Computed values

Al3PAs2 (I-4m2) was studied in HSE06, where its theoretical energy band gap equals 2.1 eV.

PbZn4Te5 (#44) (on the lattice of HgZn4Te5) was studied in GW (G0W0@r2SCAN), where its theoretical energy band gap equals 1.3 eV.

LaIrGa5 (#123) (on the lattice of LaCoGa5) was studied in HSE03, where its theoretical energy band gap equals 0.0 eV.

PdSe2Br2Cl4 (#2) (at 6 GPa) was studied in HISS+SOC (remark: doubtful: the cells may differ in a second way, such as a distortion that only some of them made, so their differences needn't come from the stated change), where its theoretical energy band gap equals 2.8 eV.